DFT results

At the HSE06 level, monoclinic AuRb5H4 [C2/m, monoclinic] shows a computed smallest valence-to-conduction band separation at the same k-point of 3.19 eV, a computed electronic band gap Eg with SOC included of 3.12 eV and a computed minimum vertical band gap in the presence of SOC of 3.12 eV.
At the r²SCAN level, rhombohedral K3B12H12I [R-3m, rhombohedral] shows an electron effective mass of 0.44 mₑ.
According to r²SCAN, tetragonal InMg4Sr5 [P4/mmm, tetragonal] has a modulus of rigidity of 13.9 GPa, an E-modulus of 34.5 GPa, a Poisson ratio (ν) of 0.24, a mass density of 2.99 g/cm3, a bulk modulus of 22.3 GPa and a universal anisotropy index (5G_V/GR + KV/KR − 6) of 2.2.
At the r²SCAN+rVV10 level, trigonal Sr2BaPo3 [P-3m1, trigonal] shows an energy spacing of the two uppermost valence bands of 0.00 eV.